Simulation summary

When Cu on Ge's site in diamond-cubic Ge (Fd-3m) (at the measured lattice, charge 0, spin 1/2, about Cs symmetry, nucleus: Ge with 1 Cu at 2.36 Å and 3 Ge at 2.43 to 2.48 Å, 2.36 Å from the atom with the most spin, mean of 2 alike) is calculated with HSE06 (remark: probably depends on the cell's size; sensitive to the k-mesh; rough, as it's sensitive to the k-mesh; the isotropic part lacks core polarization), the principal ⁷³Ge hyperfine value (smallest in size) is -35.1 MHz, the principal ⁷³Ge hyperfine value (middle in size) is -35.6 MHz and the principal ⁷³Ge hyperfine value (largest in size) is -59.2 MHz.

When molybdenum incorporated on the germanium sublattice in rutile GeO2 (P42/mnm, No. 136) (charge +1, spin 1/2, about D2h symmetry, nucleus: Ge with 6 O at 1.87 to 1.94 Å, 3.47 Å from the atom with the most spin, mean of 4 alike) is calculated with HSE06 (remark: the isotropic part lacks core polarization), the principal ⁷³Ge hyperfine value (smallest in size) is -7.83 MHz, the principal ⁷³Ge hyperfine value (middle in size) is -7.89 MHz and the principal ⁷³Ge hyperfine value (largest in size) is -9.03 MHz.